{"compound": "lead cadmium tin selenide Pb2Cd2SnSe5", "space_group": "R-3m, No. 166", "system": "(100) surface, 10.7 Å thick film", "method": "r²SCAN", "theoretical lowest direct bandgap [eV]": 0.515}
{"compound": "potassium tin bromide K2SnBr4", "space_group": "C2/m, No. 12", "method": "GW (G₀W₀@r2SCAN)", "theoretical lowest direct bandgap [eV]": 4.147}